When dissolved Re in TiB2 (P6/mmm) (rich limits set by the pure elements or spontaneous vacancies, ignoring other compounds) is calculated with RPBE on r2SCAN geometries (remark: not checked against measurements; may not be converged with the cell's size; this route is in doubt), the Ti-rich equilibrium activation enthalpy of interstitial diffusion, with its most stable site as the zero of energy is 10.13 eV and the B-rich equilibrium activation enthalpy of interstitial diffusion, with its most stable site as the zero of energy is 13.24 eV. When the gas-phase reaction Hf(MeCp)2(CH3)2 + Si(OH)(NH2)3 → Hf(OSi(NH2)3)(MeCp)2(CH3) + CH4 (second reactant: a molecular model of a silanol on nitride; surface modeled: silicon nitride) is calculated with PBE0-D3(BJ)//ωB97X-D3(BJ) (remark: not checked against measurements), the ΔH of reaction at 298 K is -195.0 kJ/mol. We ran r2SCAN+rVV10 on a 6-atom Co cluster on α-cristobalite SiO2(101) with 4.9 Si-H per nm² (lowest form found, unreacted with the surface) (remark: this method missed its lab check; may include a change of the surface itself; rests on an intact structure that is metastable against reacting with the surface) and found that its single-atom removal energy, referenced to an isolated adatom on the surface is 3.94 eV. We ran r2SCAN meta-GGA on an In atom (bonded to 4 O; to 5 O without the defect; 2.55 Å from the defect) at an O vacancy (charge +2; the missing O was bonded to 4 In; nearest metals In at 2.1 Å, In at 2.2 Å, In at 2.5 Å, In at 2.6 Å and Zn at 3.4 Å) in amorphous In-Ga-Zn oxide (In:Ga:Zn = 10:1:1) (remark: not checked against measurements; a learned potential made the glass; without the cell's charged background, about 0.2 eV higher per unit of positive charge; with the core hole its sign may differ) and found that its initial-state In 1s core-level binding energy shift relative to the In average in the defect-free film is 0.40 eV and its ΔE_B(In 1s, initial state) with respect to the same site in the defect-free cell is 0.32 eV. When substitutional Sb on the Y site in cubic yttrium oxide (6-coordinate Y site, mean Y–O bond length 2.28 Å, spin-only moments 0 μB (charge 0) and 1 μB (charge -1), charge 0 in a higher-lying local minimum) is calculated with DD-r2SCAN (remark: one charge is never the lowest (negative U); one vibration describes it poorly; such values missed their lab check), the HR factor, q = 0, starting at the q = -1 geometry is 69, the effective vibrational energy ħΩ of the charge 0 state along the 0/-1 configuration coordinate is 27 meV, the HR factor, q = -1, starting at the q = 0 geometry is 76 and the effective vibrational energy ħΩ of the charge -1 state along the 0/-1 configuration coordinate is 22 meV. We ran RPBE//r2SCAN+rVV10 on the etch step (*NH)(*O)SiF2 + HCl(g) → (*O)SiClF2···*NH2 (HCl adding across the Si-N back bond; once the site has reacted with 1 HF) on a-Si2N2O with coverages of 1.7 nm⁻² for NH2, 3.4 nm⁻² for OH and 3.4 nm⁻² for NH (Si–F = 1.58/1.60 Å, Si–O = 1.62 Å and Si–N = 1.68 Å at the reacting Si before the step, 1.18 nm² supercell) (remark: r2SCAN+rVV10 missed its lab check on barriers; a higher saddle may lie on the way; a proton is already shared or passed in the adsorbed state; its edge-sharing tetrahedra may be unusually reactive; one patch of a glass that a learned potential made; one site of one small amorphous model; other bonds change too; the saddle covers only a later part of the step; the surface is metastable, as it has a lower form) and found that its forward barrier from the adsorbed state is 0.84 eV. We ran r2SCAN+rVV10 on a shorted capacitor of polar (Pca21) Hf0.5Zr0.5O2 (001) between Mo(110) electrodes (8 cation planes thick, ordered alloy, bcc Mo strained to fit the film, abrupt single-domain model, polarization counted from cubic fluorite, polarized from bottom to top, with one added O atom between cation planes 7 and 8 from the bottom, one per 79 Å², neutral cell, planes counted from the interface that the polarization points away from) (remark: not checked against measurements; the defect may be spread over several sites) and found that its polar cation–anion offset (out of plane, cation plane no. 2) is 0.28 Å, its polar cation–anion offset (out of plane, cation plane no. 3) is 0.30 Å, its polar cation–anion offset (out of plane, cation plane no. 4) is 0.30 Å, its polar cation–anion offset (out of plane, cation plane no. 5) is 0.31 Å, its polar cation–anion offset (out of plane, cation plane no. 6) is 0.31 Å and its polar cation–anion offset (out of plane, cation plane no. 7) is 0.21 Å. We ran harmonic transition-state theory on optB88-vdW//rev-vdW-DF2 on the reaction RuCp2* → Ru(cyclo[CCHCHCHCH])(Cp)* + H* on Ru(10-15) precovered with 8.9 O per nm² (1.69 nm² surface supercell) (remark: the same calculation in rev-vdW-DF2 missed its lab check on clean surfaces' barriers; the layer has a lower arrangement that the search missed; the layer rearranges into a higher form than its reference, and a lower one may exist; the search may have missed a lower arrangement of the layer; may be too fast, as any rise to the separated fragments isn't counted) and found that its log10 of the reactive uptake coefficient at 300 °C, excluding site blocking by the layer is 0.0. We ran optB88-vdW//rev-vdW-DF2 on the reaction Cu(P(CH3)3)(acac)* → Cu(P(CH3)3)* + acac* on Al-terminated θ-CuAl2(001) precovered with 10.9 Al per nm² (1.83 nm² cell, acac: acetylacetonate) (remark: the same calculation in rev-vdW-DF2 missed its lab check on clean surfaces' barriers; the saddle has no imaginary mode on a rigid slab; an earlier saddle may be higher; the top lies below the separated reactants or products) and found that its E_a,app (from the gas-phase reactant) is -3.28 eV. When the reaction 4 TiCpCl3(g) + 2 SiH4(g) → TiSi2(s) + 3 TiCl4(g) + 26/3 C2H2(g) + 8/3 CH4(g) is calculated with r2SCAN+rVV10//rev-vdW-DF2 (remark: this method missed its lab check, putting depositions too far uphill), the ZPE-uncorrected reaction energy (electronic energies only) is 19.10 eV, the reaction free energy ΔG(T = 200 °C, p_i = 1 bar for each gas) is 12.25 eV, the reaction free energy ΔG(T = 300 °C, p_i = 1 bar for each gas) is 10.91 eV and the reaction free energy ΔG(T = 400 °C, p_i = 1 bar for each gas) is 9.57 eV. We ran LAK on r2SCAN geometries on an O atom (bonded to 2 In and 2 Zn; 3.35 Å from the defect) at an O vacancy (charge +2; the missing O was bonded to 3 In and 1 Zn; nearest metals In at 2.3 Å, In at 2.3 Å, In at 2.4 Å, Zn at 2.8 Å and Zn at 3.3 Å) in a-In–Ga–Zn–O with cation ratio In:Ga:Zn = 2:1:3 (remark: such values missed their lab check; a learned potential made the glass) and found that its ¹⁷O quadrupolar coupling constant C_Q is 2.78 MHz. We ran LAK on r2SCAN geometries on an O atom (bonded to 1 Ga and 2 Zn; 2.54 Å from the defect) at interstitial H (charge -1; as H on metal; nearest metals Zn at 1.6 Å, Zn at 1.7 Å, Zn at 2.8 Å, Zn at 3.1 Å and Zn at 3.2 Å) in amorphous Ga-Zn oxide (Ga:Zn = 1:5) (remark: such values missed their lab check; a learned potential made the glass; usually not the lowest form at this charge; includes a lasting rearrangement of the glass; the sign means little, as η is near 1) and found that its ¹⁷O quadrupolar coupling constant C_Q is -4.03 MHz. We ran DD-r2SCAN on the Mg-Si pair (Mg_Si–Si_N) in β-silicon nitride (3-coordinate N site, mean N–Si bond length 1.73 Å, spin-only moments 1 μB (charge 0) and 0 μB (charge -1), charge 0 in a higher-lying local minimum) (remark: it has rearranged away from the named sites; such values missed their lab check) and found that its PL FWHM (0 K, electron capture, initial charge 0) is 0.52 eV and its full width at half maximum of the emission band at 0 K for hole capture at charge -1 is 0.53 eV. When WBr5* → WBr4* + Br* on W-precovered, Si-terminated tetragonal WSi2(112) (18.5 W/nm²) (1.24 nm² surface supercell) is calculated with rev-vdW-DF2 (remark: this method missed its lab check on clean surfaces' barriers; the layer is metastable; no saddle, as the path falls straight to the products; a reactant or product has no intact minimum; further bonds break past the saddle), the top of the proposed energy profile, with the gas-phase reactant as the zero of energy is -9.13 eV. We ran PBEsol ΔSCF on r2SCAN geometries on the Be-Hf pair (Be_Ga–Hf_Ga) in beta-gallium oxide (charge 0, on the Ga site with 6 O at 1.94 to 2.08 Å and the Ga site with 4 O at 1.84 to 1.87 Å, atom: O with 1 Be at 1.73 Å, 1 Ga at 1.97 Å and 1 Hf at 1.97 Å, 1.7 Å from the defect) (remark: such values missed their lab check) and found that its O 1s core-level shift relative to the same site in the perfect crystal is -0.26 eV and its O 1s core-level binding energy shift relative to the average over O sites in the perfect crystal is -0.48 eV. We ran binary-encounter-Bethe (BEB) theory on G0W0 levels//ωB97X-D3(BJ) on gaseous Mo(O)H2 (name: dihydridooxomolybdenum) (remark: not checked against measurements) and found that its total cross section for ionization by electron impact at 70 eV is 7.55 Å², its total cross section for ionization by electron impact at 100 eV is 7.41 Å², its total cross section for ionization by electron impact at 200 eV is 6.00 Å², its total cross section for ionization by electron impact at 500 eV is 3.61 Å² and its total cross section for ionization by electron impact at 1000 eV is 2.21 Å². When substitutional C on the O site in rutile germanium dioxide (charge state -1, 1 unpaired electron, free-carrier scattering neglected, defect concentration 1×10²⁰ cm⁻³, directionally averaged) is calculated with PBEsol (partly with r2SCAN force constants) + T-matrix and Boltzmann transport (remark: the same calculation in r2SCAN missed its lab check on dopants that give free carriers; the defect's scattering is probably a little low; leaves out scattering by the defect's spin or reorientation), the lattice thermal conductivity κ_L at 300 K including only the force-constant perturbation of the defect is 41.0 W m-1 K-1. When the antipolar Pbca phase of Hf0.5Zr0.5O2 with Gd substituted on 12.5% of the cation sites and 3.12% of the O sites vacant for charge compensation (in-plane cell vectors of the polar phase's (001) plane scaled by -2% biaxial strain, own orientation of lowest energy, one special quasi-random Hf14Zr14Gd4O62 cell) is calculated with HSE06 on r2SCAN+rVV10 geometries (remark: not checked against measurements; 4f levels left out), the highest occupied level relative to that of the polar Pca2_1 film, aligned at the anions is -0.13 eV and the conduction-band offset relative to the polar Pca21 film (anion-aligned) is -0.15 eV. We ran PBEsol on HSE06 geometries on the Au-Ga pair (Au_Si–Ga_Si) in diamond cubic silicon (Fd-3m) (charge -1, spin 1/2, about Cs symmetry, nucleus: Si with 4 Si at 2.36 Å, 3.83 Å from the atom with the most spin, mean of 2 alike) and found that its local spin population from Voronoi analysis is 0.031 electrons. When O diffusion along the coincidence interface of Rh(111) with N-terminated TiN(111) (matched at 16:13 surface cells, rotated by 13.9°, TiN strained by -0.4% and -0.4%) is calculated with r2SCAN meta-GGA (remark: this method missed its lab check; an idealized interface; metastable, as the host can rebuild around the defect), the energy of interstitial O above the most favourable O configuration there is 0.65 eV. When a Ga atom (bonded to 3 N at 1.87 to 1.89 Å; 3.1 Å from the defect's centre; 1.1 Å into the GaN from the interface at the Ga face (0001) of GaN) at an O vacancy with added F (charge +1; 1.0 Å into the amorphous SiO2 from the interface at the Ga face (0001) of GaN) in a stack of SiO2 on the polar faces of GaN is calculated with PBEsol ΔSCF on HSE06 geometries (remark: atoms' shifts narrowly missed their lab check; one small model of the interface), the ΔE_B(Ga 2p) with respect to the mean E_B inside the GaN without the defect is 1.34 eV, the initial-state component of the Ga 2p binding-energy shift, referenced to the average peak position inside the pristine GaN is 1.31 eV and the Ga 2p CLS, final-state term (zero at the mean line inside defect-free GaN) is 0.03 eV. We ran r2SCAN+rVV10 on initially bare GaAs(110), after adsorbing 0.7 HCl per nm² (1.35 nm² cell) and found that its mean Bader charge before modification of surface Ga bonded to 1 Cl of the added atoms is 0.68 e, its mean Bader charge of surface Ga bonded to 1 added Cl, after modification is 0.99 e, its mean Ga–As back-bond length before modification, for back bonds that stay intact, surface Ga bonded to 1 of the added Cl is 2.416 Å and its mean Ga–As back-bond length after modification, intact back bonds of surface Ga bonded to 1 added Cl is 2.468 Å. When a C atom (in CO; bonded to O, and to O of the surface) of reacted Cr(CO)6 (split into C4CrO4 (on Ir), CO2 (with O from the slab, with no bond to the surface) and CO (on Ir)) on (111) surface of iridium with 25% of its fcc hollows occupied by oxygen in a 2×2 superstructure (surface coverage 0.98 nm⁻²) is calculated with PBEsol ΔSCF on r2SCAN+rVV10 geometries (remark: its lab check passed, but had no case like this; other products may be lower), the C 1s core-level binding energy relative to E_F (calibrated against one experimental peak) is 288.80 eV. We ran r2SCAN + T-matrix and Boltzmann transport on substitutional W on the In site in zinc-blende indium arsenide (1 × 10^20 defects per cm^3, each with charge +1 and 2 unpaired electrons, no phonon scattering by free carriers) (remark: this method missed its lab check on dopants that give free carriers; the defect's scattering is probably a little low; leaves out scattering by the defect's spin or reorientation; the host's gap nearly or wholly closes in this functional) and found that its avg. phonon-defect scattering rate (ΔIFC only, f = 0.5 THz) is 0.027 ns⁻¹, its avg. phonon-defect scattering rate (ΔIFC only, f = 1 THz) is 1.5 ns⁻¹, its avg. phonon-defect scattering rate (ΔIFC only, f = 1.5 THz) is 18 ns⁻¹ and its avg. phonon-defect scattering rate (ΔIFC only, f = 2 THz) is 59 ns⁻¹.